## Sn2AgRh5 (space group C2/m)
r²SCAN results
shear modulus G: 68 GPa
Young's modulus: 184 GPa

## MgHf3O (space group Pm-3m)
r2SCAN+rVV10 results
formation energy per atom: -0.97 eV/atom

## AlTe3(100) surface (space group Ibam)
r2SCAN+D4 results
E_vac − E_F: 5.07 eV

## HgNi2Ti (space group Pmma)
r²SCAN results
shear modulus G: 44 GPa
Young's modulus: 122 GPa

## Ca11ZrC24 (space group P-1)
r²SCAN results
bulk elastic modulus: 61 GPa

## Ga6Pt6IrNa4 (space group Im-3m)
r²SCAN results
net magnetization: 0.00 μB/atom

## PdBaSi (space group P213)
GGA-PBEsol results
shear modulus G: 26 GPa
Young's modulus: 69 GPa

## V3RbO8 (space group P21/m)
r²SCAN results
net magnetization: 0.00 μB/atom

## W3TaHf2(20-21) surface (space group P-3m1)
r²SCAN results
E_vac − E_F: 3.58 eV

## InMgF3 (space group Pm-3m)
r2SCAN+rVV10 results
D_calc: 4.89 g/cm^3
energy relative to the most stable decomposition products: 93 meV atom⁻¹
E_coh: 4.41 eV/atom

## InN (space group Pnnm)
HSE results
computed E_g^dir: 0.68 eV
observed: InN (P63mc): band gap 0.7 eV (300 K, direct)

## GdCaO2 (space group R-3m), neutral O-site vacancy, μ_O at the O-rich limit
r²SCAN results
E_form: 6.71 eV

## RhNi2Sb2Te2 (space group P-3m1)
r²SCAN results
formation energy per atom: -0.34 eV/atom

## Cr4AlTe4 (space group I4/m)
r²SCAN results
shear modulus G: 15 GPa
Young's modulus: 39 GPa

## bismuth germanate (Bi4Ge3O12) (space group I-43d)
r²SCAN results
net magnetization: 0.00 μB/atom

## Mo3S8 (space group P3m1)
r2SCAN+rVV10 results
D_calc: 3.49 g/cm^3
energy relative to the most stable decomposition products: 48 meV atom⁻¹
E_coh: 4.62 eV/atom